{"compound": "Ru(0001), with a quarter layer of O in hcp hollows (2×2)", "system": "surface Ru atom (bonded to O and 9 Ru, and to Ga of the adsorbate; 1.1 Å below the adsorbate-free surface's top heavy atom; one of 3 alike) beside reacted GaEt3 (split into C4H10Ga (on Ru) and C2H5 (on Ru)), coverage 0.99 per nm²", "method": "RPBE ΔSCF on r²SCAN+rVV10 geometries", "remark": "its lab check passed, but had no case like this; other products may be lower", "core-level Ru 3d5/2 binding energy (from the Fermi level, calibrated to one measured line) [eV]": 280.04, "core-level Ru 3d5/2 binding-energy shift (relative to the substrate's own line) [eV]": 0.04}